| Crystal | System | Method | Electronic DOS in a window of about ±0.2 eV centered on the Fermi energy [states/eV per atom] |
|---|---|---|---|
| Ti2Zn | (001)-oriented slab, thickness: approx. 11 Å | PBEsol | 1.355 |